Simulation summary

* RuFe4Nb in F-43m, cubic: DFT (r2SCAN) niobium 4d density of states at the Fermi energy per eV per niobium atom 0.85, iron 3d density of states at the Fermi energy per eV per iron atom 0.63, ruthenium 4d density of states at the Fermi energy per eV per ruthenium atom 0.83
* Ru3BaGe6 in Cmcm, orthorhombic: DFT (r2SCAN) barium 5d density of states at the Fermi energy per eV per barium atom 0.20, ruthenium 4d density of states at the Fermi energy per eV per ruthenium atom 0.67, germanium 4s density of states at the Fermi energy per eV per germanium atom 0.015, germanium 4p density of states at the Fermi energy per eV per germanium atom 0.17
* TiIrPd in Cmcm: DFT (r2SCAN) titanium 3d density of states at the Fermi energy per eV per titanium atom 0.76, iridium 5d density of states at the Fermi energy per eV per iridium atom 0.56, palladium 4d density of states at the Fermi energy per eV per palladium atom 0.28
* YPdZnGa2 in I-4m2: DFT (r2SCAN) yttrium 4d density of states at the Fermi energy per eV per yttrium atom 0.98, palladium 4d density of states at the Fermi energy per eV per palladium atom 0.32, zinc 3d density of states at the Fermi energy per eV per zinc atom 0.020, gallium 4s density of states at the Fermi energy per eV per gallium atom 0.050, gallium 4p density of states at the Fermi energy per eV per gallium atom 0.47
* Al10Sr7 in R-3m, rhombohedral: DFT (r2SCAN) strontium 4d density of states at the Fermi energy per eV per strontium atom 0.37, aluminum 3p density of states at the Fermi energy per eV per aluminum atom 0.22
* Ba3Si in Pnma, orthorhombic: r2SCAN+rVV10 barium 5d density of states at the Fermi energy per eV per barium atom 0.42, silicon 3p density of states at the Fermi energy per eV per silicon atom 0.089
* AlAuPtTi in F-43m, cubic: DFT (r2SCAN) titanium 3d density of states at the Fermi energy per eV per titanium atom 1.37, platinum 5d density of states at the Fermi energy per eV per platinum atom 0.31, gold 5d density of states at the Fermi energy per eV per gold atom 0.17, aluminum 3p density of states at the Fermi energy per eV per aluminum atom 0.34
* InRh5La2Si2 in P4/mbm, tetragonal: DFT (r2SCAN) lanthanum 5d density of states at the Fermi energy per eV per lanthanum atom 0.22, lanthanum 4f density of states at the Fermi energy per eV per lanthanum atom 0.020, rhodium 4d density of states at the Fermi energy per eV per rhodium atom 0.26, indium 5s density of states at the Fermi energy per eV per indium atom 0.037, indium 5p density of states at the Fermi energy per eV per indium atom 0.23, silicon 3p density of states at the Fermi energy per eV per silicon atom 0.12
* Hg2TcZr3 in P4/mmm, tetragonal: DFT (r2SCAN) zirconium 4d density of states at the Fermi energy per eV per zirconium atom 1.01, technetium 4d density of states at the Fermi energy per eV per technetium atom 0.28, mercury 5d density of states at the Fermi energy per eV per mercury atom 0.047
* PdMgBaGe2 in I-4m2, tetragonal: DFT (r2SCAN) barium 5d density of states at the Fermi energy per eV per barium atom 0.36, palladium 4d density of states at the Fermi energy per eV per palladium atom 0.29, germanium 4s density of states at the Fermi energy per eV per germanium atom 0.038, germanium 4p density of states at the Fermi energy per eV per germanium atom 0.50
* Ti4Fe2In5 in P2/m: DFT (r2SCAN) titanium 3d density of states at the Fermi energy per eV per titanium atom 0.76, iron 3d density of states at the Fermi energy per eV per iron atom 0.54, indium 5s density of states at the Fermi energy per eV per indium atom 0.029, indium 5p density of states at the Fermi energy per eV per indium atom 0.22
* Ga6Pt7Sc4 in Im-3m, cubic: DFT (r2SCAN) scandium 3d density of states at the Fermi energy per eV per scandium atom 0.54, platinum 5d density of states at the Fermi energy per eV per platinum atom 0.11, gallium 4s density of states at the Fermi energy per eV per gallium atom 0.022, gallium 4p density of states at the Fermi energy per eV per gallium atom 0.18
* Ti3Ni3PdAs4 in Pm: DFT (r2SCAN) titanium 3d density of states at the Fermi energy per eV per titanium atom 0.44, nickel 3d density of states at the Fermi energy per eV per nickel atom 0.19, palladium 4d density of states at the Fermi energy per eV per palladium atom 0.070, arsenic 4s density of states at the Fermi energy per eV per arsenic atom 0.005, arsenic 4p density of states at the Fermi energy per eV per arsenic atom 0.066
* GaSbS in Cmc2_1, orthorhombic: r2SCAN+rVV10 gallium 4s density of states at the Fermi energy per eV per gallium atom 0.006, gallium 4p density of states at the Fermi energy per eV per gallium atom 0.019, antimony 5s density of states at the Fermi energy per eV per antimony atom 0.047, antimony 5p density of states at the Fermi energy per eV per antimony atom 0.33, sulfur 3p density of states at the Fermi energy per eV per sulfur atom 0.015
* AuP2 in C2/c, monoclinic: DFT (r2SCAN) gold 5d density of states at the Fermi energy per eV per gold atom 0.21, phosphorus 3p density of states at the Fermi energy per eV per phosphorus atom 0.32
* SnBi in P4/nmm: r2SCAN+rVV10 tin 5s density of states at the Fermi energy per eV per tin atom 0.11, tin 5p density of states at the Fermi energy per eV per tin atom 0.30, bismuth 6s density of states at the Fermi energy per eV per bismuth atom 0.028, bismuth 6p density of states at the Fermi energy per eV per bismuth atom 0.28